DFT results

Zr on Y's site next to a vacancy of Y in cubic Y2O3 in Ia-3 (charge -1, spin 1/2, on the Y site with 6 O at a mean 2.28 Å and the Y site with 6 O at a mean 2.28 Å, about C1 symmetry, nucleus: Y with 6 O at 2.20 to 2.37 Å, 2.28 Å from the atom with the most spin) was studied in r2SCAN on HSE06 geometries (remark: this charge is never the stable one; the isotropic part lacks core polarization), where its isotropic ⁸⁹Y hyperfine coupling a equals 7.76 MHz and its axial ⁸⁹Y hyperfine coupling b (A∥ = a + 2b) equals -0.18 MHz.